formula  method  remark  migration energy of the Zn–vacancy pair on Cu sites along [001] [eV]  migration energy of the Zn–vacancy pair on Cu sites along [1-40] [eV]  zinc interstitial or interstitialcy migration barrier in the [001] direction [eV]
Zn diffusion along the Σ17 (410)[001] symmetric tilt grain boundary in fcc Cu  RPBE  the same calculation in r2SCAN missed its lab check  0.59  0.77  0.29